Computed values

Mg4SSe3 (P3m1) / DFT (r2SCAN) / theoretical density 3.011 g/cm³ / nearest-neighbor distance averaged over all atoms 2.520 Å / lattice constant a 4.166 Å / cell parameter along the c axis 13.44 Å / average Mg-site bond length (4 nearest neighbors) 2.542 Å
WHfSi2 (Pmc21) / DFT (r2SCAN) / theoretical density 11.27 g/cm³ / nearest-neighbor distance averaged over all atoms 2.524 Å / lattice constant a 3.986 Å / unit-cell parameter b 4.942 Å / cell parameter along the c axis 6.261 Å / average Hf-site bond length (7 nearest neighbors) 2.658 Å
Sb2GaP2As (Imm2) / DFT-PBE / theoretical density 4.580 g/cm³ / nearest-neighbor distance averaged over all atoms 2.576 Å / lattice constant a 3.939 Å / unit-cell parameter b 3.990 Å / cell parameter along the c axis 20.77 Å / average Sb-site bond length (4 nearest neighbors) 2.737 Å
LuAgSeTe (R3m) / PBE+D3(BJ) / theoretical density 8.200 g/cm³ / nearest-neighbor distance averaged over all atoms 2.864 Å / lattice constant a 4.164 Å / cell parameter along the c axis 19.80 Å / average Lu-site bond length (6 nearest neighbors) 2.909 Å
rock-salt sodium bromide (Fm-3m) / DFT (r2SCAN) / theoretical density 3.273 g/cm³ / nearest-neighbor distance averaged over all atoms 2.966 Å / lattice constant a 5.933 Å / average Na-site bond length (6 nearest neighbors) 2.966 Å; vs experimental value: density 3.2 g/cm³ (NaCl structure), a = 5.973 Å (299 K, X-ray diffraction)
iron phosphate (FePO4) (P6422) / DFT (r2SCAN) (remark: not the ground state) / theoretical density 2.620 g/cm³ / nearest-neighbor distance averaged over all atoms 1.580 Å / lattice constant a 5.317 Å / cell parameter along the c axis 11.71 Å / closest interatomic contact involving iron 1.849 Å; vs experimental value: a = 5.17, c = 11.37 Å (high-quartz, high-temperature form); FePO4 (α, trigonal, P3121): density 3.02 g/cm³
lithium thioantimonite (Li3SbS3) (R3c) / DFT-PBEsol / theoretical density 2.968 g/cm³ / nearest-neighbor distance averaged over all atoms 2.401 Å / lattice constant a 10.56 Å / cell parameter along the c axis 8.297 Å / average Li-site bond length (3 nearest neighbors) 2.453 Å
SnWSe4 (P2/m) / rev-vdW-DF2 / theoretical density 7.139 g/cm³ / nearest-neighbor distance averaged over all atoms 2.581 Å / lattice constant a 5.804 Å / unit-cell parameter b 3.585 Å / cell parameter along the c axis 6.923 Å / angle between the a and c axes of the conventional cell 93.08 °
CsPbSnF5 (Fmmm) / DFT-PBE / theoretical density 5.206 g/cm³ / nearest-neighbor distance averaged over all atoms 2.366 Å / lattice constant a 10.08 Å / unit-cell parameter b 10.19 Å / cell parameter along the c axis 13.76 Å / mean first-shell distance at the F site 2.415 Å
MgBi2 (Cmcm) / DFT-PBEsol / theoretical density 8.949 g/cm³ / nearest-neighbor distance averaged over all atoms 3.129 Å / lattice constant a 3.425 Å / unit-cell parameter b 17.39 Å / cell parameter along the c axis 5.511 Å / average Mg-site bond length (12 nearest neighbors) 3.288 Å
InAuPdBi (F-43m) / DFT (r2SCAN) / theoretical density 12.13 g/cm³ / nearest-neighbor distance averaged over all atoms 3.032 Å / lattice constant a 7.002 Å / average Bi-site bond length (8 nearest neighbors) 3.032 Å
BaZr3O6 (P4/mmm) / DFT-PBEsol / theoretical density 6.062 g/cm³ / nearest-neighbor distance averaged over all atoms 2.198 Å / lattice constant a 4.120 Å / cell parameter along the c axis 8.182 Å / mean first-shell distance at the Zr site 2.434 Å
TiW (Pmmn) / DFT-PBEsol / theoretical density 12.03 g/cm³ / nearest-neighbor distance averaged over all atoms 2.621 Å / lattice constant a 2.621 Å / unit-cell parameter b 4.611 Å / cell parameter along the c axis 5.295 Å / average W-site bond length (12 nearest neighbors) 2.851 Å
KScHf2O6 (Amm2) / DFT (r2SCAN) / theoretical density 6.545 g/cm³ / nearest-neighbor distance averaged over all atoms 2.085 Å / lattice constant a 8.136 Å / unit-cell parameter b 5.659 Å / cell parameter along the c axis 5.919 Å / average Hf-site bond length (4 nearest neighbors) 2.025 Å
CuPt-type GaInAs2 / DFT-PBEsol / theoretical density 5.452 g/cm³ / nearest-neighbor distance averaged over all atoms 2.500 Å / lattice constant a 4.155 Å / cell parameter along the c axis 20.43 Å / average In-site bond length (4 nearest neighbors) 2.600 Å
TaHf2S4Se2 (P-3m1) / PBE+D3(BJ) / theoretical density 7.113 g/cm³ / nearest-neighbor distance averaged over all atoms 2.545 Å / lattice constant a 3.553 Å / average Hf-site bond length (6 nearest neighbors) 2.584 Å
Ca2TiSnO6 (I4/m) / DFT-PBEsol / theoretical density 4.814 g/cm³ / nearest-neighbor distance averaged over all atoms 2.051 Å / lattice constant a 5.459 Å / cell parameter along the c axis 7.935 Å / average Ca-site bond length (12 nearest neighbors) 2.772 Å
aluminum antimonide (AlSb) / DFT-PBE / theoretical density 4.098 g/cm³ / nearest-neighbor distance averaged over all atoms 2.695 Å / lattice constant a 6.224 Å / average Al-site bond length (4 nearest neighbors) 2.695 Å; vs experimental value: density 4.26 g/cm³ (cubic, 298 K), a = 6.14 Å (zincblende, 298 K)
KScZr2O6 (Pmm2) / DFT (r2SCAN) / theoretical density 4.251 g/cm³ / nearest-neighbor distance averaged over all atoms 2.092 Å / lattice constant a 4.058 Å / unit-cell parameter b 8.282 Å / cell parameter along the c axis 4.214 Å / average Sc-site bond length (8 nearest neighbors) 2.543 Å
pyrochroite H2MnO2 / rev-vdW-DF2 (remark: not the ground state) / theoretical density 3.343 g/cm³ / nearest-neighbor distance averaged over all atoms 1.223 Å / lattice constant a 3.324 Å / cell parameter along the c axis 4.618 Å / average Mn-site bond length (6 nearest neighbors) 2.198 Å; vs experimental value: density 3.26 g/cm³ (298 K), a = 3.315, c = 4.74 Å (pyrochroite)
Hg7S6Se (Imm2) / DFT (r2SCAN) / theoretical density 7.459 g/cm³ / nearest-neighbor distance averaged over all atoms 2.571 Å / lattice constant a 4.223 Å / unit-cell parameter b 29.57 Å / cell parameter along the c axis 5.972 Å / average Hg-site bond length (4 nearest neighbors) 2.587 Å
NbSbBr (P3m1) / PBE+D3(BJ) / theoretical density 7.080 g/cm³ / nearest-neighbor distance averaged over all atoms 2.742 Å / lattice constant a 3.243 Å / cell parameter along the c axis 7.584 Å / average Sb-site bond length (3 nearest neighbors) 2.966 Å
NiMn2Se4 (Fd-3m), +1.5% uniaxial strain along [001] / DFT-PBE (remark: doubtful) / theoretical density 5.879 g/cm³ / nearest-neighbor distance averaged over all atoms 2.380 Å / min. Mn–1NN distance 2.518 Å / longest Mn–neighbour distance in the first coordination sphere 2.537 Å / mean strain normal to the load axis -0.408 %
AlInN2 (R-3m) / DFT-PBEsol / theoretical density 6.763 g/cm³ / nearest-neighbor distance averaged over all atoms 2.139 Å / lattice constant a 3.075 Å / cell parameter along the c axis 15.27 Å / average Al-site bond length (6 nearest neighbors) 2.090 Å
TaNb2C3 (C2/c) / DFT-PBE / theoretical density 9.908 g/cm³ / nearest-neighbor distance averaged over all atoms 2.233 Å / lattice constant a 5.487 Å / unit-cell parameter b 9.508 Å / cell parameter along the c axis 5.489 Å / angle between the a and c axes of the conventional cell 109.4 °
YAuCu4 (F-43m), +4.5% biaxial strain in the (001) plane / DFT-PBE / theoretical density 9.427 g/cm³ / nearest-neighbor distance averaged over all atoms 2.625 Å / min. Y–1NN distance 2.925 Å / longest Y–neighbour distance in the first coordination sphere 3.143 Å / ε⊥ (normal to the (001) plane) -4.556 %
TiRu2Ag (P4/mmm) / DFT-PBEsol / theoretical density 10.08 g/cm³ / nearest-neighbor distance averaged over all atoms 2.625 Å / lattice constant a 3.060 Å / cell parameter along the c axis 6.295 Å / average Ag-site bond length (8 nearest neighbors) 2.789 Å
Ba3SrTe4 (Pm-3m), -2% uniaxial strain along [110] / DFT-PBEsol / theoretical density 5.215 g/cm³ / nearest-neighbor distance averaged over all atoms 3.421 Å / min. Ba–1NN distance 3.421 Å / longest Ba–neighbour distance in the first coordination sphere 3.437 Å / mean strain normal to the load axis 0.628 %
GaAlP2 (P-4m2) / DFT-PBE / theoretical density 3.155 g/cm³ / nearest-neighbor distance averaged over all atoms 2.382 Å / lattice constant a 3.896 Å / cell parameter along the c axis 5.500 Å / average P-site bond length (4 nearest neighbors) 2.384 Å
LiMg2Zn (Fm-3m) / DFT-PBE / theoretical density 2.768 g/cm³ / nearest-neighbor distance averaged over all atoms 2.867 Å / lattice constant a 6.621 Å / average Zn-site bond length (8 nearest neighbors) 2.867 Å
IrAg (P-6m2) / DFT-PBE / theoretical density 15.64 g/cm³ / nearest-neighbor distance averaged over all atoms 2.752 Å / lattice constant a 2.752 Å / cell parameter along the c axis 4.857 Å / average Ir-site bond length (12 nearest neighbors) 2.827 Å
Ba2ZrPbO6 (Fm-3m), -2% biaxial strain in the (001) plane / DFT-PBE / theoretical density 7.284 g/cm³ / nearest-neighbor distance averaged over all atoms 2.260 Å / min. O–1NN distance 2.060 Å / longest O–neighbour distance in the first coordination sphere 2.221 Å / ε⊥ (normal to the (001) plane) 1.347 %